Simulation summary

## alpha-NaAlO2
HSE results
computed energy gap: 6.9 eV

## C3H4KN3O4 (C2/m)
r²SCAN+rVV10 results
computed energy gap: 5.0 eV

## LaPd (Pnma, #62)
r²SCAN results
computed energy gap: 0.0 eV

## Hf3Fe4Al (P4/mmm, #123)
r²SCAN results
computed energy gap: 0.0 eV

## K2PmErTe4 (P2/m, #10)
HSE results
remark: 4f levels left out
computed energy gap: 1.9 eV

## Ca2HgO2Cl2 (C2/m, #12)
HSE results
computed energy gap: 4.9 eV

## AcNpN2I (P21/m)
HSE results
computed energy gap: 2.3 eV

## C12H13NO4S (P-1, #2)
r²SCAN+rVV10 results
computed energy gap: 3.5 eV

## CaGaN (P4/nmm, #129)
HSE results
computed energy gap: 0.0 eV

## Y2Ti2O7 (C2/m, #12)
HSE results
computed energy gap: 5.7 eV

## SrYAgSe3 (Cmcm, #63)
HSE results
computed energy gap: 2.2 eV

## Pt2RhSe6 (C2/m, #12)
r²SCAN+rVV10 results
computed energy gap: 0.0 eV

## Nb5Te8 (P312)
HSE results
computed energy gap: 0.0 eV

## Sc3CF3 (R-3, #148)
HSE results
computed energy gap: 0.0 eV

## C4H4ClNOS (P21/c, #14)
HSE results
computed energy gap: 4.2 eV

## CsKSnSeS2 (C2/m, #12)
HSE results
computed energy gap: 3.0 eV

## Ti2NbSb (P4/mmm, #123)
r²SCAN results
computed energy gap: 0.0 eV

## NaLiMgSn (F-43m, #216)
HSE results
computed energy gap: 0.1 eV

## Pd2RuO6 (P42/mnm, #136)
HSE results
computed energy gap: 0.5 eV

## Cs2UBr5Cl (I4mm, #107)
HSE results
computed energy gap: 3.1 eV

## ScPSe (Pnma)
HSE results
computed energy gap: 0.2 eV

## HfNF (P21/c, #14)
GW (G0W0 from r²SCAN) results
computed energy gap: 4.0 eV

## Cs2OsO4 (Cmcm, #63)
HSE results
computed energy gap: 2.5 eV

## CsRe3O6F10 (P-1, #2)
HSE results
computed energy gap: 5.0 eV

## Na2U2O5F2 (I4/mmm)
HSE results
computed energy gap: 3.9 eV

## Na4MgU3N8 (R-3m, #166)
HSE results
computed energy gap: 2.7 eV

## Rb2ZnSb2 (C2/m, #12)
HSE results
computed energy gap: 0.0 eV

## LaAgSnTe3 (Cmcm, #63)
HSE results
computed energy gap: 0.9 eV

## Sc4Mo2C3S3 (C2/c, #15)
r²SCAN results
computed energy gap: 0.0 eV

## Sr3Er2UAs6 (C2/m, #12)
HSE results
remark: 4f levels left out
computed energy gap: 1.3 eV

## MgCoAs2O7 (P21/c, #14)
HSE results
computed energy gap: 4.0 eV

## ScPd2Zn (Fm-3m, #225)
r²SCAN results
computed energy gap: 0.0 eV